Within mBEEF, the (100) surface of Pb5Se2Te3 (I4/mmm) (4.5 Å film) (remark: doubtful: it includes the strain energy of another functional's geometry) is found to have a surface energy per unit area of 0.15 J/m².
The (001) facet of YScIr (Pnma, orthorhombic) (12.8 Å film) was studied in DFT (PBEsol), where its surface energy per unit area equals 1.22 J/m².
The (010) facet of NiTi (Pnma, orthorhombic) (6.1 Å film) was studied in DFT (PBEsol), where its surface energy per unit area equals 2.42 J/m².
The (001) facet of La3Ga2Ge4 (C2/m, monoclinic) (8.5 Å film) was studied in HISS (remark: doubtful: it includes the strain energy of another functional's geometry), where its surface energy per unit area equals 0.64 J/m².
Within DFT-LDA, the (110) facet of Ga-III (I4/mmm, tetragonal) (10.0 Å film) (remark: doubtful: it includes the strain energy of another functional's geometry) is found to have a surface energy per unit area of 0.83 J/m². Experimentally, Ga (Cmce) has a mean surface energy of 0.77 J/m² (293 K).
Within r2SCAN meta-GGA, the (010) facet of La2PtCuGe4 (Amm2, orthorhombic) (4.3 Å film) is found to have a surface energy per unit area of 1.10 J/m².
The (100) surface of SrPdZnGa2 (I-4m2) (8.7 Å film) was studied in PET-OMat-S (machine-learned potential), where its surface energy per unit area equals 0.74 J/m².
Within DFT (PBEsol), the (001) surface of EuI2 (Pbca) (8.1 Å film) is found to have a surface energy per unit area of 0.32 J/m².
Within r²SCAN+SOC, the (010) facet of Ba2GaSnAs (P2_1/m, monoclinic) (6.9 Å film) (remark: doubtful: it includes the strain energy of another functional's geometry) is found to have a surface energy per unit area of 0.69 J/m².
Within SevenNet-0 (machine-learned potential), the (11-20) facet of LaZn2As2 (P-3m1, trigonal) (8.5 Å film) is found to have a surface energy per unit area of 0.57 J/m².
The (100) facet of Sr2Ti2AsSbOF2 (I4mm, tetragonal) (8.1 Å film) was studied in HSE06 hybrid DFT (remark: doubtful: it includes the strain energy of another functional's geometry), where its surface energy per unit area equals 0.92 J/m².
Within HISS, the (110) facet of YB6 (Pm-3m, cubic) (14.4 Å film) (remark: doubtful: it includes the strain energy of another functional's geometry) is found to have a surface energy per unit area of 3.10 J/m².
The (010) facet of HfCoSi (Pnma, orthorhombic) (9.5 Å film) was studied in r²SCAN+rVV10, where its surface energy per unit area equals 2.96 J/m².
The (010) facet of R-Nb2O5 (5.7 Å film) was studied in HSE03 (remark: doubtful: it includes the strain energy of another functional's geometry), where its surface energy per unit area equals 0.68 J/m².
Within HSE06 hybrid DFT, the (110) surface of NiAgAl2 (P4/mmm) (6.1 Å film) (remark: doubtful: it includes the strain energy of another functional's geometry) is found to have a surface energy per unit area of 1.24 J/m².
Within DFT (PBEsol), the (100) facet of KBH4 (P4_2/nmc, tetragonal) (7.0 Å film) is found to have a surface energy per unit area of 0.24 J/m².